Compound, Case, Method, Remark, Stable charge across the gap of Si [e]
structural model 3 of the Si(001)/SiO₂ interface, "Si dangling bond (backed by three Si, a centre of the Pb family) with As in place of the Si near the interface, 0.9 Å into the Si from interface 1", HISS, one site in one model; shallow levels aren't counted, 0.00
an O vacancy near the interface of Al2O3/SiO2 on Si(001), "0.9 Å into the amorphous SiO2 from interface 4, the lower (001) face of Si against SiO2, at a site bonded to 2 Si", HISS, one site in one model; shallow levels aren't counted, 0.00
interface between Si₄O₅N₂ and Si(001), "Si dangling bond (backed by three Si, a model of the Pb1 centre) with Sb in place of the Si near the interface, 1.1 Å into the Si from interface 2", HISS, one site in one model; shallow levels aren't counted, 0.00
P_Si at a Si dangling-bond site backed by three Si atoms near the Si(001)/HfSiO₄ interface, "0.6 Å into the Si from interface 2, the lower (001) face of Si against HfSiO4", HSE06, one site in one model; shallow levels aren't counted, 0.00